Computed values

| Crystal | Case | Method | Remark | Result |
|---|---|---|---|---|
| free-standing (100) slab of monoclinic (P21/c) ZrO2 with 6 cation layers | with 1 × (O replaced by NH) on each face per 28 Å² cell | HSE06 on r2SCAN+rVV10 geometries | not checked against measurements; sensitive to the arrangement of H; the k-mesh can miss a band edge | bulk-referenced electron affinity (average of the two surfaces) 1.79 eV |
| freestanding (111)-oriented Hf0.5Zr0.5O2 thin film 5 cation layers thick, cut from the ferroelectric orthorhombic Pca2_1 phase | polar axis c, Hf and Zr in alternate planes, with 1 HCl taken up on each face per 45 Å² cell | one-shot HSE06 on r2SCAN+rVV10 orbitals and geometries | not checked against measurements; sensitive to the arrangement of H; the k-mesh can miss a band edge | depth of the bulk conduction band minimum below the vacuum level of the positive polar face 2.40 eV; EA (bulk band edge, negative polar face) 4.00 eV |
| freestanding (110)-oriented tetragonal HfO2 (P42/nmc) thin film with a thickness of 6 cation layers | indexed on a 3.6 × 3.6 × 5.2 Å cell, with 1 HF taken up on each face per 26 Å² cell | one-shot HSE06 on r2SCAN+rVV10 orbitals and geometries | not checked against measurements; it may have no barrier to the lower form; sensitive to the arrangement of H; only metastable; the k-mesh can miss a band edge | bulk-referenced electron affinity (average of the two surfaces) 2.56 eV |